First-principles data

CaFeO2Br (space group C2/m)
functional: r2SCAN+U
electron DOS effective mass: 16 m0
effective conduction band density of states (300 K): 1.6e+21 cm⁻³
energy distance to the next-lowest conduction band with the same spin orientation: 0.01 eV
effective mass of a hole (m*h): 35 m0
density of states effective mass of holes: 16 m0
Nv at 300 K: 1.6e+21 cm⁻³